Simulation summary

Compound & Space group & Case & experiment & Theory & Remark & Result \\
\hline
MoSSe & P-6m2 & [11-20] axis strained by -1.5%, remaining dimensions unchanged & - & LDA & - & hole mass (harmonic mean over directions) 0.847 m_e; energy relative to the unstrained cell 3.007 meV/atom; uniaxial stress, positive in tension -3.489 GPa \\
KLaZr2O6 & I-42m & -2.4% biaxial strain in the (001) plane & - & r²SCAN & - & hole mass (harmonic mean over directions) 1.332 m_e; energy relative to the unstrained cell 15.81 meV/atom; mean in-plane stress, positive in tension -7.546 GPa \\
Li2N2S3O3 & C2 & +1% uniaxial strain along [100] & - & LDA & doubtful & hole mass (harmonic mean over directions) 1.882 m_e \\
MgCdZnO3 & P3m1 & -1.5% uniaxial strain along [1-100] & - & GLLB-SC & - & hole mass (harmonic mean over directions) 1.251 m_e \\
BaMgTi2O6 & R3m & - & - & r²SCAN & - & hole mass (harmonic mean over directions) 1.438 m_e \\
smithsonite (ZnCO3) & R-3c & - & - & PBEsol & - & hole mass (harmonic mean over directions) 1.721 m_e \\
LaTaN2O & Fmmm & uniaxial strain ∥ [010]: -1% & - & PBEsol & doubtful & hole mass (harmonic mean over directions) 0.296 m_e \\
fluorite-type SrCl2 & Fm-3m & +1% biaxial strain in the (001) plane & - & PBE & - & hole mass (harmonic mean over directions) 1.105 m_e; energy relative to the unstrained cell 1.338 meV/atom; mean in-plane stress, positive in tension 0.727 GPa \\
Al4N3F3 & C2 & -2% biaxial strain in the (001) plane & - & PBE & - & hole mass (harmonic mean over directions) 1.790 m_e; mean in-plane stress, positive in tension -7.157 GPa \\
Pb3GeSSe2Te & - & atomically thin sheet & - & PBEsol & - & hole mass (harmonic mean over directions) 0.186 m_e \\
ZrF4 & Ccce & at 6 GPa & - & LDA & doubtful & hole mass (harmonic mean over directions) 2.427 m_e \\
beta-SiBr4 & - & uniaxial strain ∥ [001]: +0.75% & - & r2SCAN+D3(BJ) & - & hole mass (harmonic mean over directions) 2.410 m_e \\
B3 AgBr & - & under biaxial strain of +1.5% in the (001) plane & unstrained AgBr (Fm-3m): hole mass = 0.79 m_e (single crystal, polaron mass; one of two values from band anisotropy, cyclotron resonance) & PBEsol+D3(BJ) & - & hole mass (harmonic mean over directions) 0.442 m_e; energy relative to the unstrained cell 0.089 meV/atom; mean in-plane stress, positive in tension 0.045 GPa \\
Cd2Zn8S8TeSe & Pm & uniaxial strain ∥ [100]: +0.75% & - & PBEsol & - & hole mass (harmonic mean over directions) 0.308 m_e; energy relative to the unstrained cell 0.214 meV/atom; uniaxial stress, positive in tension 0.562 GPa \\
BN & P-6m2 & under biaxial strain of +1.5% in the (0001) plane & - & rev-vdW-DF2 & doubtful & hole mass (harmonic mean over directions) 0.953 m_e \\
CdZnSn2O6 & R3 & - & - & PBE & - & hole mass (harmonic mean over directions) 2.566 m_e \\
InAlP2 & P3m1 & - & - & PBEsol & - & hole mass (harmonic mean over directions) 0.310 m_e; shear modulus (Hill average) 36.97 GPa; Young's modulus (Hill average) 95.39 GPa; elastic constant C11 128.5 GPa; elastic constant C12 53.97 GPa \\
BaSrTi2O6 & I4mm & uniaxial strain ∥ [100]: -2% & - & PBE & doubtful & hole mass (harmonic mean over directions) 1.173 m_e \\
CoSbS & P213 & under biaxial strain of -2.4% in the (001) plane & - & PW91 & doubtful & hole mass (harmonic mean over directions) 0.515 m_e \\
W2Se3S & Cm & - & - & r2SCAN+rVV10 & - & hole mass (harmonic mean over directions) 0.808 m_e \\
CdZn3Te4 & Cm & -2.25% biaxial strain in the (001) plane & - & PBEsol & - & hole mass (harmonic mean over directions) 0.182 m_e; energy relative to the unstrained cell 7.201 meV/atom; mean in-plane stress, positive in tension -1.695 GPa \\
WMoO6 & Pmc21 & under biaxial strain of +1% in the (001) plane & - & vdW-DF-C09 & - & hole mass (harmonic mean over directions) 1.737 m_e \\
Mg2GeSiO6 & R3 & - & - & PBEsol & - & hole mass (harmonic mean over directions) 2.250 m_e; shear modulus (Hill average) 111.6 GPa; Young's modulus (Hill average) 279.9 GPa; elastic constant C11 395.6 GPa; elastic constant C12 144.2 GPa \\
Al4PAs3 & Pmm2 & under biaxial strain of +2.25% in the (001) plane & - & PBE & - & hole mass (harmonic mean over directions) 0.251 m_e \\
GaBP2 & R3m & under biaxial strain of +1.6% in the (0001) plane & - & r2SCAN+D3(BJ) & - & hole mass (harmonic mean over directions) 0.252 m_e \\
LaFeO3 & R3m & - & - & PBE & doubtful & hole mass (harmonic mean over directions) 0.820 m_e \\
GeO & P4/nmm & - & - & optB88-vdW & - & hole mass (harmonic mean over directions) 1.621 m_e \\
ZnSnO3 & R32 & in the CdSnO3 lattice & - & PBE+D3 & - & hole mass (harmonic mean over directions) 2.435 m_e \\
CsTlCl3 & Fm-3m & [110] axis strained by +2%, remaining dimensions unchanged & - & LDA & - & hole mass (harmonic mean over directions) 0.569 m_e; energy relative to the unstrained cell 1.417 meV/atom; uniaxial stress, positive in tension 0.690 GPa \\
Al3B5N8 & Pmm2 & - & - & LDA & doubtful & hole mass (harmonic mean over directions) 1.126 m_e \\
GeSiO4 & Cmmm & at a pressure of 4 GPa & - & PBE & - & hole mass (harmonic mean over directions) 1.296 m_e \\
HfGeO4 & Cmmm & - & - & LAK & - & hole mass (harmonic mean over directions) 1.703 m_e \\